Computed values

ordered Zn₂Ge₀.₅Si₀.₅O₄ (I4̄) by DFT (LDA) → hole effective mass (harmonic mean over directions) 3.522 m_0
Ba2SrHf3O9 (P4/mmm) by DFT-r2SCAN (remark: doubtful) → hole effective mass (harmonic mean over directions) 1.355 m_0
LiHgAs₃O₆ (R3) by DFT-PBEsol → hole effective mass (harmonic mean over directions) 1.473 m_0, isotropic shear modulus μ (Hill approximation) 11.04 GPa, isotropic Young's modulus in the Voigt–Reuss–Hill (VRH) scheme 28.51 GPa, C11 41.02 GPa, C12 22.51 GPa
hafnium tin telluride HfSnTe₄ (I4̄), ε_biax = +2.4% in the (001) plane, all other strains zero by DFT-PBEsol (remark: doubtful: the gap is so narrow that the bands may be inverted) → hole effective mass (harmonic mean over directions) 0.584 m_0
potassium nickel oxide KNiO₂ (I4̄2d) by DFT-PBE → hole effective mass (harmonic mean over directions) 3.246 m_0, largest atomic spin magnetic moment 1.292 μB
WMo3S6Se2 (Pm), -1% uniaxial strain along [010] by GFN1-xTB (tight binding) (remark: doubtful: it relaxed to a cell whose proportions differ from the given one's by over 8%) → hole effective mass (harmonic mean over directions) 0.997 m_0, strain energy 0.850 meV/atom, uniaxial normal stress (compression negative) -1.535 GPa
Ba₃In₂O₃Se₃ (Imm2) by DFT-r2SCAN → hole effective mass (harmonic mean over directions) 0.648 m_0
InAlO3 (R3c) by DFT-PBE → hole effective mass (harmonic mean over directions) 2.829 m_0
CsSnI₂Br perovskite (P4/mmm) by SCAN → hole effective mass (harmonic mean over directions) 0.040 m_0
ordered Cd₀.₇₅Zn₀.₂₅S₀.₅Se₀.₅ (Pm), +0.75% axial strain in the [010] direction by DFT-PBE → hole effective mass (harmonic mean over directions) 0.247 m_0, strain energy 0.166 meV/atom, uniaxial normal stress (compression negative) 0.353 GPa
hexagonal diamond Si (P63/mmc), +1.5% biaxial strain in the (0001) plane by SCC-DFTB (tight binding) → hole effective mass (harmonic mean over directions) 0.183 m_0, strain energy 6.299 meV/atom, average in-plane stress (tensile positive) 3.235 GPa; vs observed: unstrained Si (phase not stated): hole mass = 0.16 m_e (smallest effective mass)
aluminum scandium oxide AlScO₃ (P3m1) by DFT (LDA) → hole effective mass (harmonic mean over directions) 1.117 m_0
ordered LiTa₀.₅Nb₀.₅O₃ (R3̄) by DFT-PBE → hole effective mass (harmonic mean over directions) 1.747 m_0
ZrGeSi2O8 (P3m1) by DFT-PBE → hole effective mass (harmonic mean over directions) 1.808 m_0
ordered Sn₀.₁Si₀.₄Ge₀.₅ (I4̄), -1.6% axial strain in the [001] direction by DFT-PBEsol (remark: doubtful: the gap is so narrow that the bands may be inverted) → hole effective mass (harmonic mean over directions) 0.124 m_0
barium titanium tin oxide Ba₃Ti₂SnO₉ (Cmmm), P = 5 GPa by PBEsol+U → hole effective mass (harmonic mean over directions) 1.121 m_0
SnGeO4 (I41md), +3% biaxial strain in the (001) plane, other dimensions held by DFT-r2SCAN → hole effective mass (harmonic mean over directions) 1.515 m_0
NaCuHfN2 (P-4m2) by DFT-PBEsol → hole effective mass (harmonic mean over directions) 1.396 m_0, isotropic shear modulus μ (Hill approximation) 39.29 GPa, isotropic Young's modulus in the Voigt–Reuss–Hill (VRH) scheme 100.3 GPa, C13 22.75 GPa, C33 85.07 GPa
YGe₂SbTe₅ (P3m1) by rVV10 → hole effective mass (harmonic mean over directions) 0.233 m_0
ordered Mg₀.₅Zn₀.₅O (R3m), P = 8 GPa by DFT-PBEsol → hole effective mass (harmonic mean over directions) 0.807 m_0
hafnium zirconium oxide Hf₂ZrO₆ (P3̄m1) by optB88-vdW → hole effective mass (harmonic mean over directions) 0.731 m_0
ordered GaP₀.₄As₀.₂Sb₀.₄ (Cm), -1.5% axial strain in the [001] direction by DFT-PBEsol → hole effective mass (harmonic mean over directions) 0.088 m_0, strain energy 2.228 meV/atom, uniaxial normal stress (compression negative) -1.891 GPa
indium gallium sulfide InGaS₃ (Cm), biaxially strained by -0.75% in the (010) plane by DFT (LDA) → hole effective mass (harmonic mean over directions) 0.839 m_0, strain energy 1.069 meV/atom, average in-plane stress (tensile positive) -1.020 GPa
yttrium scandium indium nitride Y₂Sc₂InN₅ (Cm) by DFT-PBEsol → hole effective mass (harmonic mean over directions) 0.463 m_0
SrCaNCl (R3m) by DFT-PBE (remark: doubtful) → hole effective mass (harmonic mean over directions) 2.691 m_0
Al5P4As (I-4), -1% biaxial strain in the (001) plane by DFT-r2SCAN → hole effective mass (harmonic mean over directions) 0.350 m_0, strain energy 1.871 meV/atom, average in-plane stress (tensile positive) -1.387 GPa
barium lead tin oxide BaPbSn₂O₆ (Imm2) by TASK → hole effective mass (harmonic mean over directions) 2.549 m_0
strontium manganese oxide Sr₂MnO₄ (I4/mmm), ε_biax = +1.6% in the (001) plane, all other strains zero by DFT-PBE → hole effective mass (harmonic mean over directions) 2.203 m_0, largest atomic spin magnetic moment 2.627 μB, strain energy 5.506 meV/atom, average in-plane stress (tensile positive) 4.353 GPa; vs observed: unstrained Sr2MnO4 (K2NiF4 type, I4/mmm): ordered moment = 2.42 μB (for Mn, along c, neutron diffraction)
bismuth sulfide BiS₂ (C2/m), +1.6% axial strain in the [100] direction by DFT-PBE (remark: doubtful) → hole effective mass (harmonic mean over directions) 0.395 m_0
AgLiTa2O6 (Cmmm) by SCAN → hole effective mass (harmonic mean over directions) 0.977 m_0
ordered Sn₀.₂₅Ge₀.₇₅O₂ (Cmmm), [001] axis strained by -4.5%, remaining dimensions unchanged by DFT-PBE → hole effective mass (harmonic mean over directions) 1.395 m_0, strain energy 34.50 meV/atom, uniaxial normal stress (compression negative) -24.22 GPa
BeCd₂Se₂Te (P3m1) by GLLB-SC → hole effective mass (harmonic mean over directions) 0.296 m_0